Q: What does r²SCAN give for K4Au7Ge2 (R-3m, no. 166)?
A: The formation energy is -0.37 eV per atom.

Q: What does r2SCAN+rVV10 give for CeMgPd (P-62m, no. 189)?
A: The formation energy is -0.56 eV per atom.

Q: What does r²SCAN give for Ta4Nb4Mo (I4/mmm, no. 139)?
A: The formation energy is -0.05 eV per atom.

Task: estimate the r2SCAN+rVV10 result for PdH6C4O4 (P21/m, no. 11).
Answer: formation energy -0.59 eV per atom

Q: What does r2SCAN+rVV10 give for MgHg3Te4 (P-43m, no. 215)?
A: The formation energy is -0.37 eV per atom.

Task: estimate the r2SCAN+U result for Sr2MoO5 (P1, no. 1).
Answer: formation energy -2.71 eV per atom

Q: What does r²SCAN give for BaMg3Ga2 (C2/m, no. 12)?
A: The formation energy is -0.32 eV per atom.

Q: What does r²SCAN give for Cu5Sn2S7 (C2, no. 5)?
A: The formation energy is -0.44 eV per atom.

Q: What does r2SCAN+rVV10 give for Ti3Zn2O (P4132)?
A: The formation energy is -1.18 eV per atom.

Q: What does r²SCAN give for Mg3Pt5 (Cmmm, no. 65)?
A: The formation energy is -0.77 eV per atom.

Task: estimate the r2SCAN+rVV10 result for Mn4Co5Ga (P4/mmm, no. 123).
Answer: formation energy -0.16 eV per atom

Task: estimate the r²SCAN result for ZnSiN2 (Pmc21).
Answer: formation energy -0.91 eV per atom